DFT results

Ti$_2$TaAl$_3$ (Cmmm) | OFR2 | atomic volume 16.0 A^3/atom